First-principles data

Q: What does r2SCAN meta-GGA give for HfTa3Si2Ge2 in Pm?
A: The ΔEf is -0.33 eV/atom.

Task: estimate the DFT (PBE) result for Cr3Au4Cu6 in P63/mmc.
Answer: ΔEf 0.11 eV/atom

Task: estimate the PW91 result for tetragonal LaBiAl2O6 in I-42m, No. 121 (remark: doubtful: it includes the strain energy of another functional's geometry).
Answer: ΔEf -2.69 eV/atom

Q: What does MACE-MPA-0 (machine-learned potential) give for orthorhombic Sn2ZrTiO6 in Amm2, No. 38?
A: The ΔEf is -2.49 eV/atom.

Q: What does DFT (PBE) give for IrNiSi2 in Pmm2?
A: The ΔEf is -0.50 eV/atom.

Q: What does SCAN give for rhombohedral AgInS2 in R-3m, No. 166 (remark: doubtful: it includes the strain energy of another functional's geometry)?
A: The ΔEf is -0.49 eV/atom.

Task: estimate the r2SCAN meta-GGA result for YVZr2 in P3m1 (remark: doubtful: it includes the strain energy of another functional's geometry).
Answer: ΔEf 0.24 eV/atom

Task: estimate the r2SCAN meta-GGA result for Hf2GeSiTe2 in P-4m2 (remark: doubtful: it relaxed to a cell whose proportions differ from the given one's by over 8%).
Answer: ΔEf -0.77 eV/atom